* trigonal zirconium tin sulfide (ZrSnS4) (space group No. 156), Al substitutional on Sn (Al_Sn), 1 in every 4 substituted: DFT-LDA (remark: doubtful) total spin magnetic moment of the cell 0.002 Bohr magnetons, maximum atom-resolved spin moment 0.000 Bohr magnetons
* triclinic hafnium zirconium chloride (HfZrCl8) (space group No. 1), Te substitutional on Cl (Te_Cl) (site 4 of 4), 1 in every 24 substituted: r²SCAN+rVV10 total spin magnetic moment of the cell 1 Bohr magnetons, maximum atom-resolved spin moment 0.475 Bohr magnetons